Calculated properties

3R-MoS2 [R3m], Co on Mo's site by DD-RSH-CAM -> nearest-neighbour distance dNN of Co (neighbour: S), charge 0 2.44 Å, Co displacement from the ideal lattice site, charge state 0 0.05 Å, nearest-neighbour distance dNN of Co (neighbour: S), charge -1 2.43 Å, Co displacement from the ideal lattice site, charge state -1 0.05 Å, nearest-neighbour distance dNN of Co (neighbour: S), charge -2 2.44 Å, Co displacement from the ideal lattice site, charge state -2 0.02 Å
cubic cadmium(II) sulfide [F-43m, #216], Co interstitial defect by HSE06 -> nearest-neighbour distance dNN of Co (neighbour: S), charge +2 2.38 Å, nearest-neighbour distance dNN of Co (neighbour: S), charge +1 2.40 Å
2H-tungsten disulphide [P6_3/mmc, #194], Co atom occupying a W lattice site by DD-RSH-CAM -> nearest-neighbour distance dNN of Co (neighbour: S), charge 0 2.42 Å, Co displacement from the ideal lattice site, charge state 0 0.07 Å, nearest-neighbour distance dNN of Co (neighbour: S), charge -1 2.43 Å, Co displacement from the ideal lattice site, charge state -1 0.03 Å, nearest-neighbour distance dNN of Co (neighbour: S), charge -2 2.42 Å, Co displacement from the ideal lattice site, charge state -2 0.02 Å